formula; symmetry; case; method; remark; result; experiment
In3GaV4O16; #5; -; LDA+U; -; calculated bandgap 1.88 eV; -
Cs2CdClI3; Immm; -; HSE06; -; average electron effective mass 0.44 m_e; -
CoPtPdCu; #216; -; HSE06; -; magnetic moment 0.65 μ_B/atom; -
3R-molybdenum diselenide; -; -2% [0001] uniaxial strain; HSE06+D3; -; "calculated E_g (direct) 2.016 eV; hole eff. mass (directional harmonic avg.) 0.810 m_e"; "MoSe2 (phase not stated): hole mass = 0.75 m_e (monolayer, spin-resolved, heavier of two spin-split valence bands); unstrained MoSe2 (P63/mmc): smallest direct gap = 1.55 eV (single crystal, 300 K, A exciton transition energy, exciton binding not added, piezoreflectance)"
SrRuO3 (SRO); #62; applied [100]–[010] shear of +2.25%; r2SCAN; -; "mean density of states in a window of roughly ±0.4 eV centred on E_F 0.835 states/eV per atom; E(ε) − E(0) 1.190 meV per atom; shear stress 1.382 GPa"; -
Li7NbO6; #146; (11-20) biaxial strain, ε = +2%; PBEsol; doubtful; average electron effective mass 2.60 m_e; -
TiNbSb; #129; -; HISS; -; calculated bandgap 0.00 eV; -
Ni2AgAl3; #156; -; PBEsol; -; ΔE_f -0.20 eV/atom; -
La4SbP2Se; P2/m; -; r2SCAN; -; "crystal density 5.695 g cm⁻³; mean nearest-neighbour distance 3.057 Å; lattice parameter a 7.562 Å; lattice constant b 4.372 Å; c-axis length 7.645 Å; conventional-cell β 109.3 degrees"; -
VSn3S5Se3; #8; -; SevenNet-0 (machine-learned potential); -; volume 24.6 Å3/atom; -
orthorhombic BeSiN2; Pna21; -0.5% biaxial strain in the (010) plane; PET-MAD-S 1.6 (machine-learned potential); -; "E(ε) − E(0) 0.796 meV per atom; average in-plane stress (tensile positive) -2.958 GPa"; -
TlBiSTe; R3m; on the lattice of KBiSTe; SevenNet-0 (machine-learned potential); -; "Hill shear modulus 10.11 GPa; VRH-averaged elastic modulus E 26.57 GPa; elastic stiffness coefficient c11 44.61 GPa; elastic stiffness coefficient c12 18.61 GPa; elastic stiffness coefficient c13 17.46 GPa; elastic stiffness coefficient c33 26.34 GPa"; -